{"formula": "In3N2P", "sg": "Cc", "xc": "r²SCAN", "lattice constant a [Å]": 11.20, "lattice constant b [Å]": 6.515, "lattice constant c [Å]": 7.058}
{"formula": "TiIr2", "sg": "Cmmm", "xc": "r²SCAN", "lattice constant a [Å]": 3.875, "lattice constant b [Å]": 11.92, "lattice constant c [Å]": 3.789, "density [g/cm³]": 16.41, "mean distance to the nearest neighbour [Å]": 2.678, "shortest distance between two atoms [Å]": 2.654}
{"formula": "RuPdGa2", "sg": "Fm-3m", "case": "Au substituting for Ru, 1 in 8", "xc": "r²SCAN", "lattice constant a [Å]": 6.088, "mean distance from the doped site to its 8 nearest neighbours [Å]": 2.711, "change in volume per atom [%]": 1.654}
{"formula": "HfS2Br2", "case": "Te substituting for S (site 2 of 2) in a sheet, 1 in 12", "xc": "HSE", "lattice constant a [Å]": 6.787, "lattice constant b [Å]": 12.08, "height between the outermost atoms [Å]": 3.991, "mean distance from the doped site to its nearest neighbour [Å]": 2.376, "change in area per atom [%]": 1.140}
{"formula": "Ga8ZnNi6", "sg": "R-3, no. 148", "xc": "r²SCAN", "lattice constant a [Å]": 6.961, "lattice constant c [Å]": 14.53, "density [g/cm³]": 7.966, "mean distance to the nearest neighbour [Å]": 2.415, "shortest distance between two atoms [Å]": 2.409}
{"formula": "Zr2CN", "sg": "P3m1, no. 156", "xc": "r²SCAN", "lattice constant a [Å]": 3.294, "lattice constant c [Å]": 16.10}
{"formula": "BaSrS2O8", "sg": "P-3m1", "case": "Se substituting for S, 1 in 6", "xc": "HSE", "lattice constant a [Å]": 5.468, "lattice constant c [Å]": 8.061, "mean distance from the doped site to its 4 nearest neighbours [Å]": 1.633, "change in volume per atom [%]": 1.714}
{"formula": "Bi2ZnLa6", "sg": "P-62m, no. 189", "xc": "r²SCAN", "lattice constant a [Å]": 8.726, "lattice constant c [Å]": 4.531, "density [g/cm³]": 7.317, "mean distance to the nearest neighbour [Å]": 3.262, "shortest distance between two atoms [Å]": 3.053}
{"formula": "CaHOAt", "sg": "C2/m", "xc": "HSE", "lattice constant a [Å]": 12.60, "lattice constant b [Å]": 4.180, "lattice constant c [Å]": 7.291, "density [g/cm³]": 4.891, "mean distance to the nearest neighbour [Å]": 1.838, "β of the conventional cell [°]": 109.2}
{"formula": "Ga2Co2Sr", "case": "thin film exposing the (100) face, roughly 10 angstroms thick", "xc": "GGA-PBEsol", "lattice constant a [Å]": 4.164, "lattice constant b [Å]": 9.723, "mean distance to the nearest neighbour [Å]": 2.448, "height between the outermost atoms [Å]": 9.189}
{"formula": "FeRbS2", "sg": "Immm, no. 71", "case": "Fe-site Ni, 1-in-8 replacement", "xc": "r²SCAN", "lattice constant a [Å]": 5.420, "lattice constant b [Å]": 6.911, "lattice constant c [Å]": 11.50, "mean distance from the doped site to its 4 nearest neighbours [Å]": 2.193, "change in volume per atom [%]": -0.547}
{"formula": "Y4AsPSe2", "sg": "P2/m, no. 10", "xc": "r²SCAN", "lattice constant a [Å]": 7.034, "lattice constant b [Å]": 4.061, "lattice constant c [Å]": 7.097}
{"formula": "V2TiSi6", "sg": "C222, no. 21", "xc": "r²SCAN", "lattice constant a [Å]": 4.603, "lattice constant b [Å]": 7.937, "lattice constant c [Å]": 6.386}
{"formula": "NbSeI3", "sg": "C2/c", "case": "P substituting for Se, 1 in 8", "xc": "r2SCAN+D3(BJ)", "lattice constant a [Å]": 7.197, "lattice constant b [Å]": 13.97, "lattice constant c [Å]": 13.75, "mean distance from the doped site to its 3 nearest neighbours [Å]": 2.407, "change in volume per atom [%]": 0.315}
{"formula": "rhombohedral β-CuCNS", "case": "S-site Se, 1-in-8 replacement", "xc": "r²SCAN", "lattice constant a [Å]": 3.817, "lattice constant c [Å]": 16.42, "mean distance from the doped site to its nearest neighbour [Å]": 1.813, "change in volume per atom [%]": 1.812}
{"formula": "Al7Ag4", "sg": "C2/m, no. 12", "xc": "r²SCAN", "lattice constant a [Å]": 18.78, "lattice constant b [Å]": 2.893, "lattice constant c [Å]": 6.787, "density [g/cm³]": 5.735, "mean distance to the nearest neighbour [Å]": 2.752, "β of the conventional cell [°]": 103.1}
{"formula": "HfTaS3Se", "case": "Fe substituting for Ta in a sheet, 1 in 6", "xc": "r²SCAN", "lattice constant a [Å]": 3.532, "lattice constant b [Å]": 6.153, "height between the outermost atoms [Å]": 3.213, "mean distance from the doped site to its 6 nearest neighbours [Å]": 2.433, "change in area per atom [%]": 0.292}
{"formula": "K4BaU3O12", "sg": "Im-3m", "case": "N substituting for O (next to 2 U), 1 in 24", "xc": "GGA-PBEsol", "lattice constant a [Å]": 8.795, "mean distance from the doped site to its 2 nearest neighbours [Å]": 2.226, "change in volume per atom [%]": 0.344}
{"formula": "AlNi5As", "sg": "P4/mmm, no. 123", "xc": "r²SCAN", "lattice constant a [Å]": 3.615, "lattice constant c [Å]": 6.343, "density [g/cm³]": 7.918, "mean distance to the nearest neighbour [Å]": 2.370, "mean distance from Al to its 12 nearest neighbours [Å]": 2.514}
{"formula": "Nb5Si3", "sg": "Fmmm", "case": "Au substituting for Nb (11-fold site), 1 in 20", "xc": "r²SCAN", "lattice constant a [Å]": 9.330, "lattice constant b [Å]": 9.326, "lattice constant c [Å]": 11.88, "mean distance from the doped site to its 11 nearest neighbours [Å]": 2.910, "change in volume per atom [%]": 0.313}
{"formula": "Hf2Si", "sg": "I4/mcm, no. 140", "xc": "r²SCAN", "lattice constant a [Å]": 6.558, "lattice constant c [Å]": 5.170, "lab value": "a = 6.48, c = 5.21 Å (tetragonal)"}
{"formula": "Al3Ga2As5", "sg": "C2, no. 5", "xc": "r²SCAN", "lattice constant a [Å]": 12.69, "lattice constant b [Å]": 5.674, "lattice constant c [Å]": 8.971}
{"formula": "Ga2IrZr", "sg": "Cmcm, no. 63", "case": "Zr-site Mo, 1-in-8 replacement", "xc": "r²SCAN", "lattice constant a [Å]": 4.226, "lattice constant b [Å]": 9.697, "lattice constant c [Å]": 6.404, "mean distance from the doped site to its 15 nearest neighbours [Å]": 3.045, "change in volume per atom [%]": -1.286}
{"formula": "Pt8PdAl2", "sg": "P-1", "xc": "r²SCAN", "lattice constant a [Å]": 3.918, "lattice constant b [Å]": 6.265, "lattice constant c [Å]": 7.272}
{"formula": "Nb5Mo4", "sg": "I4/mmm", "xc": "r²SCAN", "lattice constant a [Å]": 9.709, "lattice constant c [Å]": 3.216, "density [g/cm³]": 9.293, "mean distance to the nearest neighbour [Å]": 2.764, "shortest distance between two atoms [Å]": 2.755}
{"formula": "Al3MoTi4", "sg": "P4/mmm, no. 123", "xc": "r²SCAN", "lattice constant a [Å]": 4.336, "lattice constant c [Å]": 6.785}
{"formula": "atokite (SnPd3)", "case": "Sn-site Pb, 1-in-8 replacement", "xc": "r²SCAN", "lattice constant a [Å]": 4.011, "mean distance from the doped site to its 12 nearest neighbours [Å]": 2.869, "change in volume per atom [%]": 0.654}
{"formula": "Tl3CO3F", "sg": "P63/m", "case": "In substituting for Tl, 1 in 12", "xc": "GGA-PBEsol", "lattice constant a [Å]": 7.471, "lattice constant c [Å]": 5.984, "mean distance from the doped site to its 8 nearest neighbours [Å]": 2.902, "change in volume per atom [%]": 0.335}
{"formula": "IrRhGe4", "sg": "Fddd", "xc": "GGA-PBEsol", "lattice constant a [Å]": 8.272, "lattice constant b [Å]": 8.344, "lattice constant c [Å]": 11.82}
{"formula": "Na2AcYSe4", "sg": "P2/m", "case": "Cd substituting for Na (site 1 of 2), 1 in 8", "xc": "r²SCAN", "lattice constant a [Å]": 7.379, "lattice constant b [Å]": 4.294, "lattice constant c [Å]": 7.465, "mean distance from the doped site to its 6 nearest neighbours [Å]": 2.934, "change in volume per atom [%]": -1.015}
{"formula": "MoNbCr2N4", "sg": "P3m1, no. 156", "xc": "GGA-PBEsol", "lattice constant a [Å]": 2.781, "lattice constant c [Å]": 10.82, "density [g/cm³]": 7.995, "mean distance to the nearest neighbour [Å]": 2.072, "shortest distance between two atoms [Å]": 2.019}
{"formula": "Pb3Mg2S5", "sg": "C2/m, no. 12", "xc": "r²SCAN", "lattice constant a [Å]": 6.891, "lattice constant b [Å]": 3.979, "lattice constant c [Å]": 16.89}